Calculated properties

(10-10)-plane 180° domain wall of wz-Al0.833Gd0.167N, zigzag-type IDB*, one random solid-solution snapshot, N = 216 sites by r2SCAN on r2SCAN+rVV10 geometries (remark: not checked against measurements) -> wall energy 184 mJ/m², mean barrier for the wall to move one step, held flat 507 mJ/m²
(21-30)-plane 180° domain wall of wz-GaN, kinked IDB*, kink spacing 2½ cells, migrating by kink motion, +1% biaxial strain perpendicular to the polar axis by LDA on r2SCAN+rVV10 geometries (remark: not checked against measurements) -> wall energy 373 mJ/m², barrier for the whole wall to move one step 197.2 mJ/m²
the 180° domain wall on (21-30) in wurtzite LiI, an IDB* with a kink every 2½ cells, whose step moves those kinks, at -3% biaxial strain across the polar axis by r2SCAN (remark: not checked against measurements) -> wall energy 35.6 mJ/m², barrier for the whole wall to move one step 26.1 mJ/m², change in polarization across the wall 48.6 μC/cm²
(11-20)-plane 180° domain wall of wz-Al0.583Mg0.208Hf0.208N, armchair 180° wall, one random site decoration, 240 sites by HSE06 on r2SCAN+rVV10 geometries (remark: not checked against measurements) -> wall energy 222 mJ/m², mean barrier for the wall to move one step, held flat 160 mJ/m²
(10-10)-plane 180° domain wall of wz-BN, zigzag IDB*, -4% biaxial strain in the c-plane by r2SCAN+rVV10 (remark: not checked against measurements) -> wall energy 982.2 mJ/m², change in polarization across the wall 456.2 μC/cm²
the 180° domain wall on (31-40) in wurtzite MgTe, an IDB* with a kink every 3½ cells, whose step moves those kinks by r2SCAN (remark: not checked against measurements) -> wall energy 73.5 mJ/m², barrier for the whole wall to move one step 41.7 mJ/m², change in polarization across the wall 86.9 μC/cm²
the 180° domain wall on (11-20) in wurtzite CdSe, the armchair inversion boundary by HSE06 on r2SCAN+rVV10 geometries (remark: not checked against measurements) -> wall energy 101.7 mJ/m², barrier for the whole wall to move one step 92.7 mJ/m²
(11-20)-plane 180° domain wall of wz-ZnO, armchair IDB, ε_11 = ε_22 = +2% (3 = polar axis) by r2SCAN+rVV10 (remark: not checked against measurements) -> wall energy 180.9 mJ/m², barrier for the whole wall to move one step 98.1 mJ/m², field that removes the barrier for the whole wall to move at 0 K 13 MV/cm, change in polarization across the wall 152.5 μC/cm²
(10-10)-plane 180° domain wall of wz-Al0.250In0.750N, zigzag-type IDB*, one random solid-solution snapshot, N = 216 sites by PBEsol on r2SCAN+rVV10 geometries (remark: not checked against measurements) -> wall energy 225 mJ/m², mean barrier for the wall to move one step, held flat 430 mJ/m²
the 180° domain wall on (110) in polar orthorhombic (Pca21) Hf0.5Zr0.5O2, with the tetragonal pattern kept and the polar layers shifted by half a cell, cations ordered in planes that alternate along b by PBEsol (remark: not checked against measurements; the cell's two walls differ) -> wall energy 372.2 mJ/m², barrier for the whole wall to move one step (with oxygen staying in its cation tetrahedron) 28.3 mJ/m²
180-degree domain wall lying in the (110) plane of tetragonal PbTiO3, held at its room-temperature lattice by HSE06 on r2SCAN+rVV10 geometries (remark: not checked against measurements) -> wall energy 186.8 mJ/m²
180° domain wall of (010) orientation in Hf0.500Zr0.500O2 in its polar orthorhombic Pca2_1 structure, tetragonal distortion of opposite sign in the two domains, polar layers at the same height, Pbca locally, 1 random configuration, cell size 168 sites by HSE06 on r2SCAN+rVV10 geometries (remark: not checked against measurements) -> wall energy -3 mJ/m², mean barrier for the wall to move one step, held flat (with oxygen crossing the cation plane) 268 mJ/m²